Computed values

* tetragonal CuIn₂PS₂ in I4̄m2: PET-MAD-S 1.6 (machine-learned potential) volume 22.6 Å³ per atom
* Sr2ZrTiO6 in P4/mmm, at 15 GPa: DFT (PBEsol) mean electron mass 0.55 electron masses
* alpha-Ta₂C, +2.4% biaxial strain in the (0001) plane, other dimensions held: PET-MAD-S 1.6 (machine-learned potential) energy relative to the unstrained cell 28.83 meV/atom, mean in-plane stress, positive in tension 13.42 GPa
* SnHfO4 in P-421m: DFT (PBE) mean electron mass 0.38 electron masses